First-principles data

Q: What does HISS give for an O vacancy with added N near the interface of amorphous Al2O3 on bixbyite In2O3(001) (0.0 Å into the bixbyite In2O3 from interface 1) (remark: one site in one model; a metastable level in HSE06; includes a wider rearrangement of the stack; the same calculation in HSE06 missed its lab check)?
A: The transition level above valence band of bixbyite In2O3 (+2/+1) is 2.40 eV and the transition level above valence band of bixbyite In2O3 (+1/0) is 1.65 eV.